ordered Hf0.25Zr0.75Si (Pm, No. 6) by LDA -> mean distance from the Zr site to its 7 nearest neighbours 2.749 Å